First-principles data

Si substituting for W at the coincidence interface of tetragonal WSi2(110) with Ti-terminated TiN(111) (substituting on the most compressed W site, one antisite atom per 0.71 nm², matched at 4:9 surface cells, rotated by 0.2°, TiN strained by 1.2% and 0.4%) was studied in r2SCAN meta-GGA (remark: not checked against measurements; an idealized interface, with no sites tried inside the TiN), where its solute segregation energy, referenced to a substitutional site in bulk WSi2 (negative values favour segregation) equals -0.82 eV.

Within RPBE, substitutional Ti on W sites at the (112)[1-10] symmetric tilt grain boundary of C11b-WSi2 (A = 0.82 nm² per solute) (remark: not checked against measurements) is found to have a min E_seg vs. substitutional solute in bulk WSi2 (E_seg < 0: segregation favored) of -0.74 eV.